KLiAu$_{2}$S$_{2}$ (space group No. 38), (010) surface plane, thickness t = 14.7 Å by DFT (PBEsol) (remark: doubtful: it includes the strain energy of another functional's geometry) => surface energy γ 0.05 J m-2